Calculated properties

Q: What does HSE06 hybrid DFT give for Ni substituting for Ru (next to 7 Al, 6 Ru and 1 Ta) in TaRu6Al5 in C2/m (1 in 18)?
A: The density of states within about 0.4 eV of the Fermi level is 0.388 states/eV per atom.

Task: estimate the DFT (PBEsol) result for Hg3Zn3Se4Te2 in Cm.
Answer: formation energy -0.35 eV per atom

Q: What does DFT (PBEsol) give for a neutral He interstitial (He_i) in AlB2-type YbB2 (54-atom host supercell, B-rich regime)?
A: The formation energy is 2.62 eV.

Q: What does SevenNet-0+D3(BJ) (machine-learned potential) give for a sheet of In7GaSe5S3 in Pm (1 layer)?
A: The formation energy is -0.48 eV per atom.

Task: estimate the DFT (PBEsol) result for the (11-20) surface of Hf2PtNiSi2 in R3m (6.3 Å film).
Answer: surface energy 2.35 J/m²

Q: What does r2SCAN-L give for a Hf dopant on a Lu site (HfLu) in Ga12NiLu4 in Im-3m (1/8 substitution) (remark: doubtful: it includes the strain energy of another functional's geometry)?
A: The substitution energy is 0.95 eV.

Q: What does DFT (PBEsol) give for an In dopant on a Hg site (InHg) (site 1 of 3) in Hg6CdSeTe6 in Imm2 (1/12 substitution)?
A: The substitution energy is 0.07 eV.

Task: estimate the HSE06 hybrid DFT result for a Mo dopant on a Ti site (MoTi) in L12 Rh3Ti (1/8 substitution).
Answer: density of states within about 0.4 eV of the Fermi level 0.496 states/eV per atom

Q: What does HISS give for a (11-20) film of SrAgCu (about 11 Å thick, with Cd for the outermost Ag) (remark: doubtful)?
A: The density of states within about 0.2 eV of the Fermi level is 0.392 states/eV per atom.

Q: What does r2SCAN meta-GGA give for Al8Cu3Ag2 in Cmmm?
A: The density of states within about 0.4 eV of the Fermi level is 0.241 states/eV per atom.

Task: estimate the DFT (PBEsol) result for a (110)-cut slab of RhMnZr2 (thickness ≈ 11 Å).
Answer: lattice constant a 4.514 Å, lattice constant b 6.397 Å, mean distance to the nearest neighbour 2.702 Å and height between the outermost atoms 9.168 Å

Q: What does HSE06+D3 give for a sheet of LiTlCl4 in C2/m (3 layers)?
A: The electron affinity is 5.42 eV.

Q: What does HSEsol give for the (0001) surface of Mg2In7 in P-31m (14.4 Å film)?
A: The calculated band gap is 0.00 eV.

Q: What does HSE06 hybrid DFT give for a Zr dopant on a Nb site (ZrNb) in MoW4Nb2Ta in Pmmm (1/8 substitution)?
A: The density of states within about 0.4 eV of the Fermi level is 0.484 states/eV per atom.

Task: estimate the r2SCAN meta-GGA result for Br substituting for S (site 2 of 3) in Pb2SSe in Pm (1 in 6) (remark: doubtful: it includes the strain energy of another functional's geometry).
Answer: substitution energy 0.05 eV

Q: What does DFT (PBEsol) give for a neutral S vacancy in Li2Cu2TiS4 in I-42m (36-atom cell, from the pure elements)?
A: The formation energy is 3.91 eV.

Q: What does DFT-LDA give for a (1 0 0)-oriented Mn2B surface in I4/mcm (t_film = 7.5 Å) (remark: doubtful: it includes the strain energy of another functional's geometry)?
A: The surface energy is 4.32 J/m².

Q: What does HSE06 hybrid DFT give for Nb4WSi3 in I4/mcm (remark: doubtful: it includes the strain energy of another functional's geometry)?
A: The formation energy is -0.69 eV per atom.

Task: estimate the PET-MAD-S 1.6 (machine-learned potential) result for a (1 0 0)-oriented RuTiSi surface in Pnma (t_film = 12.1 Å).
Answer: surface energy 2.68 J/m²

Q: What does r2SCAN meta-GGA give for ZnRuLaSr3O8 in Amm2?
A: The net magnetic moment is 0.21 μB per atom.

Task: estimate the DFT (PBEsol) result for a Ge dopant on a Si site (GeSi) in Fe2TbSi2 in I4/mmm (1/10 substitution) (remark: not the ground state).
Answer: density of states within about 0.4 eV of the Fermi level 1.810 states/eV per atom, spin polarisation near the Fermi level -57.22 %, net spin moment of the cell 31.69 μB and largest spin moment on one atom 5.963 μB

Q: What does DFT (PBEsol) give for Bi3AsSe3O4 in Amm2 (remark: doubtful)?
A: The mean electron effective mass is 0.41 electron masses.

Task: estimate the r2SCAN+rVV10 result for a sheet of PdCl2.
Answer: calculated widest gap near the Fermi level 1.224 eV and calculated gap between filled and empty levels 1.224 eV

Q: What does HSE06 hybrid DFT give for Mg2Ba4AsO5 in P1 (two widely spaced dopants)?
A: The calculated widest gap near the Fermi level is 2.111 eV and the calculated gap between filled and empty levels is 2.111 eV.